When a Zn atom (with a share of the trapped electrons; neighbours O at 2.03, 2.03 and 2.30 Å; nearest metal Ga at 2.55 Å; 5.51 Å from the defect) at interstitial H (charge -1; as a hydroxyl; nearest metals Zn at 2.5 Å, Zn at 2.5 Å, Ga at 2.7 Å, In at 2.9 Å and Ga at 3.0 Å) in amorphous InGaZnO4 is calculated with HSE06 ΔSCF on r²SCAN geometries (remark: not checked against measurements; a learned potential made the glass; it may ionize in a larger cell; metals trap two of the electrons, and in HSE06 such forms are almost never as stable as charge +1; without the cell's charged background, about 0.2 eV higher per unit of positive charge), the ΔEB(Zn 2p) with respect to the pristine-film Zn average is -0.35 eV. When a random atom in amorphous In-Zn oxide (In:Zn = 5:1) (defect-free) is calculated with HSE06 ΔSCF on r²SCAN geometries (remark: not checked against measurements; a learned potential made the glass), the Zn 2p chemical shift with respect to the average Zn 2p binding energy in the defect-free film, lowest of 4 sites is -0.32 eV, the Zn 2p core-level binding energy shift relative to the Zn average in the defect-free film (maximum over 4 sites) is 0.20 eV and the Zn 2p binding energy shift scatter (1σ, 4 sites) is 0.24 eV.